Relaxed structures from a DFT study of these cases:
- MoCl5 adsorbed on a full inhibitor layer of octylphosphonic acid (bound by OctPO3H2 → PC8H18O3* + ½ H2; 5.0 per nm²) on bare TiN(100)
- the reaction MoCl5 → MoCl4* + Cl* at a full inhibitor layer of octylphosphonic acid (bound by OctPO3H2 → PC8H18O3* + ½ H2; 5.0 per nm²) on bare TiN(100)
- the reaction [C8H17O3P]H* + MoCl5 → [C8H17O3P]MoCl4* + HCl at a full inhibitor layer of octylphosphonic acid (bound by OctPO3H2 → PC8H18O3* + ½ H2; 5.0 per nm²) on bare TiN(100)
- MoCl5 adsorbed on a full inhibitor layer of octylphosphonic acid (bound by OctPO3H2 → PC8H18O3* + ½ H2; 5.0 per nm²), less one molecule per cell, on bare TiN(100)
- the reaction MoCl5 → MoCl4* + Cl* at a full inhibitor layer of octylphosphonic acid (bound by OctPO3H2 → PC8H18O3* + ½ H2; 5.0 per nm²), less one molecule per cell, on bare TiN(100)
- the reaction [C8H17O3P]H* + MoCl5 → [C8H17O3P]MoCl4* + HCl at a full inhibitor layer of octylphosphonic acid (bound by OctPO3H2 → PC8H18O3* + ½ H2; 5.0 per nm²), less one molecule per cell, on bare TiN(100)

They can include metastable forms and reference structures, such as a clean host or a free molecule. Learned potentials proposed many of the starting structures, and made any amorphous part.

A slab (C64Cl5H144MoN80O24P8Ti80, net moment 1.6 μB), relaxed in r2SCAN+rVV10 with the first 80 atoms held:
406
Lattice="13.3585 0 0 0 13.3585 0 0 0 35" pbc="T T F"
N 0 0 6
N 6.679 0 6
Ti 4.676 0.668 6
Ti 11.355 0.668 6
N 2.672 1.336 6
N 9.351 1.336 6
Ti 0.668 2.004 6
Ti 7.347 2.004 6
N 5.343 2.672 6
N 12.023 2.672 6
Ti 3.34 3.34 6
Ti 10.019 3.34 6
N 1.336 4.008 6
N 8.015 4.008 6
Ti 6.011 4.676 6
Ti 12.691 4.676 6
N 4.008 5.343 6
N 10.687 5.343 6
Ti 2.004 6.011 6
Ti 8.683 6.011 6
N 0 6.679 6
N 6.679 6.679 6
Ti 4.676 7.347 6
Ti 11.355 7.347 6
N 2.672 8.015 6
N 9.351 8.015 6
Ti 0.668 8.683 6
Ti 7.347 8.683 6
N 5.343 9.351 6
N 12.023 9.351 6
Ti 3.34 10.019 6
Ti 10.019 10.019 6
N 1.336 10.687 6
N 8.015 10.687 6
Ti 6.011 11.355 6
Ti 12.691 11.355 6
N 4.008 12.023 6
N 10.687 12.023 6
Ti 2.004 12.691 6
Ti 8.683 12.691 6
Ti 0 0 8.112
Ti 6.679 0 8.112
N 4.676 0.668 8.112
N 11.355 0.668 8.112
Ti 2.672 1.336 8.112
Ti 9.351 1.336 8.112
N 0.668 2.004 8.112
N 7.347 2.004 8.112
Ti 5.343 2.672 8.112
Ti 12.023 2.672 8.112
N 3.34 3.34 8.112
N 10.019 3.34 8.112
Ti 1.336 4.008 8.112
Ti 8.015 4.008 8.112
N 6.011 4.676 8.112
N 12.691 4.676 8.112
Ti 4.008 5.343 8.112
Ti 10.687 5.343 8.112
N 2.004 6.011 8.112
N 8.683 6.011 8.112
Ti 0 6.679 8.112
Ti 6.679 6.679 8.112
N 4.676 7.347 8.112
N 11.355 7.347 8.112
Ti 2.672 8.015 8.112
Ti 9.351 8.015 8.112
N 0.668 8.683 8.112
N 7.347 8.683 8.112
Ti 5.343 9.351 8.112
Ti 12.023 9.351 8.112
N 3.34 10.019 8.112
N 10.019 10.019 8.112
Ti 1.336 10.687 8.112
Ti 8.015 10.687 8.112
N 6.011 11.355 8.112
N 12.691 11.355 8.112
Ti 4.008 12.023 8.112
Ti 10.687 12.023 8.112
N 2.004 12.691 8.112
N 8.683 12.691 8.112
N 13.357 0 10.239
Ti 4.697 0.675 10.228
Ti 11.331 0.666 10.224
N 2.671 1.336 10.239
Ti 0.653 2.031 10.221
Ti 7.362 2.007 10.226
Ti 10.034 3.338 10.225
Ti 3.343 3.356 10.221
N 8.02 4.005 10.243
Ti 6.001 4.662 10.222
Ti 12.685 4.668 10.229
Ti 1.989 6.007 10.241
Ti 8.7 5.988 10.212
N 6.679 6.68 10.239
Ti 4.651 7.348 10.221
Ti 11.38 7.349 10.228
N 9.351 8.015 10.236
Ti 0.684 8.687 10.23
Ti 7.332 8.71 10.215
Ti 3.348 10.017 10.227
Ti 10.025 10.036 10.22
Ti 12.678 11.338 10.228
Ti 6.005 11.352 10.224
N 4.012 12.026 10.249
Ti 2.015 12.666 10.215
Ti 8.67 12.685 10.237
N 6.681 0.001 10.262
N 9.348 1.333 10.265
N 5.348 2.671 10.252
N 12.02 2.666 10.266
N 1.334 4.01 10.265
N 4.001 5.348 10.254
N 10.693 5.345 10.256
N 0.003 6.678 10.266
N 2.668 8.013 10.27
N 5.34 9.348 10.26
N 12.027 9.347 10.255
N 1.337 10.685 10.256
N 8.014 10.69 10.257
N 10.681 12.026 10.263
Ti 2.678 1.336 12.221
Ti 6.679 6.672 12.222
Ti 9.349 8.014 12.214
Ti 0.002 13.357 12.218
N 11.367 0.641 12.29
N 4.663 0.695 12.305
N 0.672 1.985 12.347
N 7.355 1.998 12.297
Ti 5.367 2.706 12.348
N 3.349 3.32 12.293
N 10.019 3.353 12.293
Ti 8.045 4.025 12.34
N 6.011 4.7 12.292
N 12.697 4.654 12.295
N 1.988 6.024 12.329
N 8.681 6.03 12.325
N 4.69 7.324 12.285
N 11.342 7.369 12.308
N 0.679 8.669 12.295
N 7.353 8.666 12.333
N 3.339 10.037 12.3
N 10.024 9.996 12.293
N 6.014 11.343 12.29
N 12.679 11.377 12.31
N 1.997 12.707 12.33
N 8.667 12.703 12.321
Ti 6.667 0.012 12.376
Ti 9.346 1.328 12.413
Ti 12.029 2.664 12.429
Ti 1.321 3.977 12.409
Ti 3.971 5.34 12.356
Ti 10.678 5.348 12.39
Ti 13.356 6.679 12.383
Ti 2.678 8.021 12.43
Ti 5.367 9.345 12.409
Ti 12.034 9.365 12.36
Ti 1.348 10.703 12.384
Ti 7.995 10.669 12.393
Ti 3.994 12.026 12.352
Ti 10.66 12.011 12.378
O 9.565 1.383 14.373
O 11.847 2.508 14.4
O 5.625 2.953 14.434
O 1.527 3.977 14.402
O 7.968 3.992 14.375
O 3.735 5.221 14.441
O 10.826 5.426 14.363
O 2.945 8.11 14.393
O 5.245 9.198 14.373
O 12.271 9.478 14.413
O 1.199 10.624 14.359
O 8.148 10.699 14.366
O 4.121 12.136 14.381
O 6.397 13.331 14.445
O 13.101 6.584 14.453
O 10.413 11.846 14.477
H 5.081 5.342 14.999
H 4.844 1.834 15.095
P 6.646 3.872 15.128
P 10.639 2.059 15.23
P 11.799 6.233 15.212
H 11.54 8.361 15.164
P 4.021 8.823 15.215
P 13.33 10.297 15.192
H 11.754 11.748 15.195
P 5.068 13.048 15.167
P 2.504 4.773 15.258
O 6.068 5.325 15.261
H 1.055 6.362 15.296
H 3.447 10.891 15.263
P 9.152 11.416 15.26
H 7.786 13.069 15.349
O 4.315 1.042 15.43
H 9.361 3.757 15.353
O 11.107 7.579 15.636
O 12.661 11.643 15.634
O 1.794 6.017 15.88
O 3.428 10.112 15.874
O 8.473 12.656 15.936
O 9.965 3.271 15.966
H 11.603 0.135 16.113
H 10.024 9.46 16.226
H 5.181 7.077 16.289
H 1.072 8.588 16.32
H 3.572 2.98 16.403
H 12.761 4.478 16.391
C 11.201 1.036 16.57
H 7.622 2.395 16.648
C 4.544 7.889 16.641
C 9.513 10.337 16.63
H 6.044 11.452 16.55
C 2.973 3.84 16.707
C 12.135 5.321 16.709
C 0.398 9.382 16.662
H 13.039 2.142 16.802
C 6.977 3.271 16.768
C 5.394 12.31 16.752
H 8.519 9.979 16.93
H 11.176 4.88 16.992
H 12.834 8.892 16.993
H 2.027 3.43 17.082
H 3.656 7.44 17.092
H 6.083 9.323 17.129
H 4.456 11.905 17.139
H 10.325 0.74 17.154
H 6.036 2.923 17.206
H 8.446 4.83 17.152
H 6.801 0.512 17.295
C 12.285 1.673 17.446
H 4.613 5.05 17.446
H 1.872 10.734 17.5
H 0.314 6.557 17.626
C 5.297 8.763 17.649
H 11.251 11.222 17.585
C 7.642 4.307 17.679
H 0.021 13.208 17.675
C 3.661 4.651 17.81
C 1.019 10.142 17.837
C 6.028 13.259 17.766
H 6.907 5.071 17.947
C 12.75 6.047 17.907
C 10.25 10.875 17.857
H 5.262 0.59 18.138
H 11.852 2.469 18.06
H 3.038 5.515 18.063
H 4.607 9.507 18.06
C 12.969 0.631 18.325
H 12.054 6.814 18.266
H 0.289 10.843 18.253
H 9.718 11.74 18.268
H 6.748 7.36 18.415
H 2.136 8.411 18.446
H 10.794 8.883 18.441
H 7.429 11.835 18.537
H 1.38 1.829 18.569
H 8.935 2.893 18.64
H 0.294 4.231 18.626
H 4.465 2.922 18.827
C 5.92 7.974 18.794
C 8.192 3.646 18.932
C 1.47 9.153 18.909
C 10.349 9.773 18.908
C 6.649 12.501 18.926
H 12.227 0.139 18.968
C 13.047 5.054 19.029
C 3.895 3.83 19.071
H 2.074 12.897 19.092
C 0.723 1.205 19.192
H 5.18 7.277 19.203
H 9.336 9.472 19.21
H 0.6 8.586 19.267
H 7.382 3.1 19.433
H 12.108 4.594 19.366
H 9.648 5.155 19.446
H 5.894 11.853 19.385
H 8.036 0.671 19.537
H 2.929 3.483 19.454
H 7.105 9.633 19.493
H 3.008 10.412 19.743
H 5.573 4.99 19.767
C 1.56 0.126 19.866
C 8.81 4.623 19.919
H 1.385 6.05 19.903
C 6.414 8.888 19.908
H 12.177 10.41 19.855
C 7.231 0.07 19.979
H 0.294 1.867 19.952
C 2.177 9.786 20.098
C 11.154 10.138 20.144
C 4.621 4.61 20.159
H 8.07 5.391 20.175
C 0.412 5.656 20.225
H 6.454 0.781 20.29
H 5.561 9.458 20.298
H 3.148 1.487 20.404
H 4.027 5.495 20.424
H 0.897 12.789 20.395
H 4.2 12.652 20.526
H 13.209 6.519 20.604
H 3.446 8.113 20.589
H 11.505 8.071 20.625
H 1.491 10.467 20.614
H 10.732 11.03 20.624
H 7.998 7.655 20.696
C 2.581 0.667 20.859
H 8.575 12.037 20.929
H 10.049 3.191 20.96
H 1.127 3.762 20.969
C 7.089 8.155 21.058
C 2.703 8.753 21.09
C 11.202 8.991 21.146
H 5.505 2.919 21.153
C 9.275 3.935 21.195
C 7.743 12.697 21.209
C 4.892 3.793 21.415
C 0.613 4.653 21.355
H 6.426 7.354 21.412
H 1.883 8.086 21.385
C 3.547 12.957 21.356
H 10.191 8.797 21.525
H 8.432 3.366 21.611
H 6.949 12.04 21.583
H 2.971 12.075 21.638
H 2.047 1.097 21.716
H 12.993 4.3 21.707
H 3.948 3.394 21.805
H 10.688 5.41 21.897
H 13.165 9.389 21.924
H 8.191 9.806 21.895
H 9.029 0.887 21.992
H 6.524 5.016 22.111
H 4.102 10.079 22.066
H 2.396 5.526 22.191
C 7.448 9.068 22.225
C 8.174 0.282 22.32
H 4.977 0.928 22.32
C 9.787 4.894 22.259
C 12.146 9.248 22.309
C 3.313 9.366 22.343
H 9.036 5.678 22.417
C 4.379 0.043 22.549
H 7.357 0.99 22.512
Cl 12.326 1.185 22.536
C 5.589 4.595 22.505
C 1.401 5.208 22.533
H 6.563 9.648 22.518
H 4.96 5.454 22.774
H 12.306 7.172 22.832
H 4.712 7.803 22.826
H 11.89 10.196 22.796
H 0.911 6.116 22.907
H 2.548 9.959 22.858
H 5.061 12.614 22.881
H 8.811 7.672 23.119
H 2.06 3.313 23.311
C 12.146 8.132 23.34
C 3.884 8.337 23.31
Cl 0.797 11.968 23.263
H 3.728 0.289 23.392
H 10.82 3.412 23.432
C 7.981 8.314 23.435
H 6.585 2.972 23.501
H 3.121 7.58 23.526
H 9.411 12.309 23.472
C 10.076 4.201 23.584
C 8.521 12.933 23.622
C 1.55 4.214 23.676
C 5.897 3.787 23.758
H 7.201 7.638 23.805
H 11.152 8.061 23.797
H 9.165 3.69 23.916
H 7.707 12.245 23.88
H 0.557 3.883 24.002
H 0.845 8.35 23.987
H 4.978 3.307 24.115
H 9.274 9.868 24.221
H 11.527 5.582 24.413
C 13.199 8.33 24.421
H 5.107 9.743 24.424
Mo 13.084 0.32 24.504
H 9.573 1.236 24.534
H 7.408 5.142 24.519
H 3.311 5.12 24.565
C 4.36 8.966 24.612
C 8.454 9.227 24.556
C 10.557 5.15 24.67
C 8.755 0.551 24.764
H 9.855 5.979 24.812
H 7.859 1.15 24.946
C 6.499 4.643 24.863
C 2.31 4.793 24.861
H 13.052 9.282 24.937
H 7.647 9.879 24.903
H 3.527 9.438 25.14
H 5.796 5.418 25.18
H 13.168 7.532 25.165
Cl 1.727 0.921 25.347
H 1.79 5.664 25.268
H 4.806 8.227 25.28
H 8.809 8.654 25.415
Cl 11.83 12.129 25.54
H 10.668 4.635 25.624
H 9.012 0.039 25.692
Cl 12.073 2.054 25.701
H 6.759 4.048 25.74
H 2.417 4.061 25.663

A slab (C64Cl5H144MoN80O24P8Ti80, net moment 1.7 μB), relaxed in r2SCAN+rVV10 with the first 80 atoms held:
406
Lattice="13.3585 0 0 0 13.3585 0 0 0 35" pbc="T T F"
N 0 0 6
N 6.679 0 6
Ti 4.676 0.668 6
Ti 11.355 0.668 6
N 2.672 1.336 6
N 9.351 1.336 6
Ti 0.668 2.004 6
Ti 7.347 2.004 6
N 5.343 2.672 6
N 12.023 2.672 6
Ti 3.34 3.34 6
Ti 10.019 3.34 6
N 1.336 4.008 6
N 8.015 4.008 6
Ti 6.011 4.676 6
Ti 12.691 4.676 6
N 4.008 5.343 6
N 10.687 5.343 6
Ti 2.004 6.011 6
Ti 8.683 6.011 6
N 0 6.679 6
N 6.679 6.679 6
Ti 4.676 7.347 6
Ti 11.355 7.347 6
N 2.672 8.015 6
N 9.351 8.015 6
Ti 0.668 8.683 6
Ti 7.347 8.683 6
N 5.343 9.351 6
N 12.023 9.351 6
Ti 3.34 10.019 6
Ti 10.019 10.019 6
N 1.336 10.687 6
N 8.015 10.687 6
Ti 6.011 11.355 6
Ti 12.691 11.355 6
N 4.008 12.023 6
N 10.687 12.023 6
Ti 2.004 12.691 6
Ti 8.683 12.691 6
Ti 0 0 8.112
Ti 6.679 0 8.112
N 4.676 0.668 8.112
N 11.355 0.668 8.112
Ti 2.672 1.336 8.112
Ti 9.351 1.336 8.112
N 0.668 2.004 8.112
N 7.347 2.004 8.112
Ti 5.343 2.672 8.112
Ti 12.023 2.672 8.112
N 3.34 3.34 8.112
N 10.019 3.34 8.112
Ti 1.336 4.008 8.112
Ti 8.015 4.008 8.112
N 6.011 4.676 8.112
N 12.691 4.676 8.112
Ti 4.008 5.343 8.112
Ti 10.687 5.343 8.112
N 2.004 6.011 8.112
N 8.683 6.011 8.112
Ti 0 6.679 8.112
Ti 6.679 6.679 8.112
N 4.676 7.347 8.112
N 11.355 7.347 8.112
Ti 2.672 8.015 8.112
Ti 9.351 8.015 8.112
N 0.668 8.683 8.112
N 7.347 8.683 8.112
Ti 5.343 9.351 8.112
Ti 12.023 9.351 8.112
N 3.34 10.019 8.112
N 10.019 10.019 8.112
Ti 1.336 10.687 8.112
Ti 8.015 10.687 8.112
N 6.011 11.355 8.112
N 12.691 11.355 8.112
Ti 4.008 12.023 8.112
Ti 10.687 12.023 8.112
N 2.004 12.691 8.112
N 8.683 12.691 8.112
N 13.357 0 10.238
Ti 4.697 0.674 10.229
Ti 11.331 0.665 10.223
N 2.671 1.336 10.24
Ti 0.653 2.031 10.222
Ti 7.361 2.007 10.227
Ti 10.033 3.336 10.223
Ti 3.342 3.357 10.222
N 8.02 4.005 10.244
Ti 6.001 4.663 10.222
Ti 12.686 4.669 10.228
Ti 1.99 6.007 10.242
Ti 8.699 5.988 10.212
N 6.679 6.681 10.24
Ti 4.651 7.349 10.223
Ti 11.38 7.348 10.228
N 9.351 8.015 10.236
Ti 0.684 8.688 10.232
Ti 7.331 8.709 10.216
Ti 3.348 10.017 10.229
Ti 10.024 10.036 10.22
Ti 12.678 11.337 10.227
Ti 6.005 11.353 10.225
Ti 2.015 12.666 10.216
Ti 8.671 12.685 10.236
N 6.681 0.001 10.264
N 9.347 1.333 10.264
N 5.347 2.672 10.252
N 12.021 2.666 10.265
N 1.334 4.01 10.265
N 4.001 5.349 10.255
N 10.693 5.344 10.255
N 0.003 6.678 10.267
N 2.668 8.014 10.272
N 5.339 9.349 10.261
N 12.026 9.346 10.254
N 1.337 10.685 10.259
N 8.013 10.69 10.257
N 4.011 12.025 10.251
N 10.681 12.026 10.263
Ti 0.001 0 12.215
Ti 2.679 1.337 12.223
Ti 6.679 6.671 12.223
Ti 9.349 8.013 12.213
N 11.367 0.642 12.289
N 4.665 0.696 12.305
N 0.672 1.985 12.348
N 7.355 1.998 12.298
Ti 5.368 2.708 12.347
N 3.349 3.32 12.295
N 10.017 3.351 12.291
Ti 8.046 4.024 12.341
N 6.011 4.701 12.291
N 12.697 4.652 12.294
N 1.988 6.024 12.33
N 8.681 6.029 12.325
N 4.69 7.325 12.287
N 11.341 7.366 12.308
N 0.68 8.669 12.298
N 7.354 8.666 12.334
N 3.337 10.039 12.305
N 10.025 9.995 12.293
N 6.015 11.343 12.293
N 12.676 11.378 12.31
N 1.996 12.708 12.331
N 8.667 12.702 12.319
Ti 6.666 0.012 12.38
Ti 9.345 1.327 12.411
Ti 12.029 2.665 12.427
Ti 1.322 3.977 12.41
Ti 3.971 5.34 12.358
Ti 10.676 5.344 12.386
Ti 13.355 6.677 12.383
Ti 2.679 8.023 12.434
Ti 5.367 9.347 12.412
Ti 12.033 9.362 12.359
Ti 1.344 10.705 12.389
Ti 7.997 10.67 12.392
Ti 3.994 12.026 12.355
Ti 10.663 12.011 12.381
O 9.561 1.375 14.372
O 11.837 2.515 14.393
O 5.623 2.965 14.428
O 1.53 3.978 14.404
O 7.969 3.993 14.377
O 3.734 5.227 14.441
O 10.827 5.397 14.358
O 2.95 8.116 14.397
O 5.247 9.207 14.379
O 12.273 9.446 14.405
O 1.163 10.655 14.366
O 8.161 10.693 14.361
O 4.123 12.142 14.382
O 13.096 6.568 14.45
O 10.417 11.862 14.47
O 6.4 13.331 14.456
H 5.082 5.356 14.998
H 4.838 1.851 15.079
P 6.643 3.883 15.125
H 11.523 8.326 15.149
P 10.638 2.05 15.227
P 11.795 6.208 15.209
P 4.022 8.837 15.221
P 13.324 10.252 15.209
H 11.742 11.695 15.242
P 5.062 13.062 15.168
P 2.505 4.777 15.261
O 6.071 5.339 15.251
H 1.048 6.359 15.297
H 3.441 10.906 15.259
P 9.168 11.402 15.258
O 4.303 1.058 15.403
H 9.36 3.746 15.371
H 7.79 13.041 15.38
O 11.091 7.549 15.625
O 12.605 11.538 15.744
O 1.791 6.02 15.879
O 3.417 10.127 15.869
O 9.959 3.249 15.981
O 8.475 12.618 15.963
H 11.603 0.114 16.068
H 10.374 9.632 16.191
H 5.167 7.093 16.322
H 1.191 8.576 16.27
H 3.589 2.997 16.413
H 12.769 4.46 16.389
C 11.231 1.017 16.546
C 0.452 9.298 16.633
C 9.604 10.295 16.585
H 5.978 11.464 16.605
H 13.101 2.078 16.7
H 7.595 2.399 16.657
C 2.974 3.847 16.712
C 12.135 5.298 16.705
C 4.525 7.909 16.658
H 8.716 9.665 16.712
C 6.953 3.279 16.767
C 5.353 12.348 16.772
H 12.926 8.725 16.929
H 11.178 4.849 16.983
H 2.03 3.423 17.075
H 3.625 7.462 17.088
H 4.391 11.982 17.144
H 10.375 0.729 17.164
H 6.003 2.935 17.189
H 8.441 4.809 17.194
H 6.133 9.24 17.228
H 6.869 0.42 17.368
C 12.357 1.64 17.377
H 4.581 5.09 17.476
H 1.812 10.718 17.545
H 0.302 6.537 17.637
H 0.036 13.136 17.624
C 7.604 4.31 17.694
C 5.254 8.777 17.693
C 3.634 4.665 17.828
C 0.988 10.066 17.844
H 10.839 11.579 17.841
C 5.988 13.291 17.79
H 6.875 5.091 17.928
C 12.735 6.027 17.909
C 10.032 10.847 17.946
H 5.273 0.724 18.044
H 11.964 2.455 17.991
H 4.595 9.595 17.999
H 2.989 5.512 18.081
C 13.04 0.598 18.258
H 12.035 6.793 18.263
H 0.202 10.71 18.253
H 1.545 1.667 18.371
H 9.191 11.369 18.412
H 2.175 8.38 18.47
H 11.5 9.379 18.505
H 0.306 4.229 18.635
H 9.85 8.817 18.647
H 8.82 2.867 18.712
H 6.428 7.243 18.662
H 4.505 2.968 18.846
C 10.497 9.687 18.827
H 7.065 11.72 18.776
C 5.675 7.995 18.931
C 1.458 9.085 18.915
H 12.31 0.163 18.954
C 8.087 3.642 18.97
C 13.026 5.031 19.03
C 6.395 12.544 19.05
C 0.845 1.168 19.056
C 3.878 3.839 19.084
H 0.604 8.477 19.237
H 2.072 12.759 19.171
H 12.09 4.542 19.335
H 4.809 7.44 19.312
H 7.243 3.118 19.438
H 2.924 3.431 19.437
H 5.509 12.078 19.499
H 7.98 0.52 19.647
H 9.58 5.088 19.554
H 0.472 1.939 19.74
H 7.096 9.441 19.682
H 5.471 5.08 19.845
H 2.988 10.297 19.83
C 1.589 0.108 19.859
C 8.694 4.599 19.983
H 1.3 6.08 19.964
C 6.212 8.894 20.04
C 7.069 0.081 20.077
C 2.086 9.747 20.133
H 3.382 1.251 20.249
C 4.529 4.643 20.203
H 7.977 5.402 20.2
H 6.403 0.925 20.301
C 0.338 5.637 20.255
H 5.457 9.656 20.275
C 10.514 9.974 20.321
H 0.864 12.887 20.44
H 3.879 5.492 20.458
H 1.397 10.495 20.539
H 11.001 10.935 20.53
H 13.087 6.465 20.642
H 10.928 7.891 20.707
H 9.48 10.065 20.677
C 2.624 0.689 20.812
H 3.143 8.001 20.848
H 12.31 8.964 20.897
H 1.139 3.767 20.963
H 3.854 12.294 21.041
H 9.774 3.08 21.064
H 7.369 7.419 21.105
C 11.233 8.875 21.096
H 5.467 2.988 21.21
C 2.432 8.749 21.232
H 8.147 11.933 21.178
C 9.058 3.885 21.276
C 6.561 8.134 21.314
C 0.559 4.611 21.36
C 7.403 12.715 21.372
H 2.128 1.419 21.467
C 4.798 3.825 21.458
H 1.526 8.19 21.501
H 5.695 7.533 21.618
H 8.159 3.387 21.664
H 12.95 4.189 21.662
H 6.503 12.197 21.726
C 3.309 13.002 21.681
H 3.863 3.369 21.804
H 10.576 5.223 22.026
H 8.881 0.703 22.197
H 5.07 0.8 22.207
Cl 12.159 1.172 22.176
H 6.343 5.11 22.242
H 7.86 9.62 22.187
H 3.915 9.95 22.236
H 2.545 12.415 22.197
H 2.248 5.567 22.3
C 9.624 4.788 22.361
C 7.904 0.284 22.471
H 8.943 5.636 22.521
C 6.979 9.032 22.473
C 2.998 9.401 22.486
H 7.221 1.14 22.552
C 5.41 4.642 22.587
C 1.267 5.164 22.589
C 11.002 8.917 22.6
Cl 13.254 11.508 22.615
C 4.258 0.26 22.697
H 6.184 9.763 22.673
H 4.733 5.469 22.839
H 9.987 8.564 22.824
H 2.284 10.149 22.847
H 11.06 9.954 22.948
H 0.698 6.016 22.984
H 11.922 7.031 23.06
H 13.022 8.404 23.078
H 3.731 0.973 23.335
H 2.037 3.285 23.304
H 4.026 7.674 23.266
H 4.701 12.861 23.348
C 12.015 8.08 23.369
H 10.505 3.198 23.507
H 8.037 7.492 23.535
H 6.398 3.022 23.593
C 3.287 8.411 23.607
C 9.827 4.041 23.673
C 1.441 4.125 23.688
C 5.694 3.825 23.841
H 2.375 7.844 23.828
C 7.282 8.259 23.75
H 8.741 12.157 23.78
C 7.999 12.961 23.83
H 0.464 3.703 23.946
H 8.869 3.603 23.978
H 7.04 12.476 24.049
Mo 12.732 13.35 24.043
H 6.383 7.716 24.063
H 4.771 3.33 24.166
H 11.365 5.296 24.545
H 8.698 9.663 24.607
H 3.077 5.122 24.712
H 7.173 5.178 24.668
H 4.689 9.675 24.672
Cl 1.494 0.026 24.782
H 9.301 1.075 24.758
C 10.369 4.916 24.79
C 8.349 0.574 24.948
C 2.097 4.692 24.939
C 11.867 8.198 24.878
C 3.783 9.098 24.871
C 7.772 9.15 24.883
H 7.58 1.346 25.042
C 6.255 4.67 24.975
H 9.72 5.78 24.965
H 7.034 9.916 25.13
Cl 11.27 12.043 25.141
H 10.858 7.927 25.199
H 12.055 9.225 25.199
H 5.539 5.439 25.28
H 3.03 9.791 25.254
Cl 12.182 1.816 25.399
H 1.483 5.487 25.371
H 12.568 7.546 25.404
H 2.232 3.924 25.703
H 10.453 4.36 25.725
H 4.013 8.38 25.662
H 7.968 8.573 25.789
H 8.434 0.067 25.911
H 6.487 4.064 25.853
